DFT results

BaBi2O4 [#12], biaxial ε∥ = +1.2%, (100) plane by LDA => strain energy 1.185 meV/atom, direction-averaged in-plane stress σip (positive for tension) 0.881 GPa
strontium tin oxide (SrSnO3) [#74], shear strain of +1.5% between the [010] and [100] directions by rigid-ion Morse (force field) => strain energy 0.781 meV/atom, τ 1.270 GPa
Ti3Cu4 [I4/mmm], -0.5% uniaxial strain along [001] by MACE-MPA-0 (machine-learned potential) => strain energy 0.149 meV/atom, stress along the uniaxial loading direction (positive for tension) -0.691 GPa
TaNbAsP [#7], biaxial ε∥ = +0.5%, (010) plane by Hartree-Fock => strain energy 1.120 meV/atom, direction-averaged in-plane stress σip (positive for tension) 2.097 GPa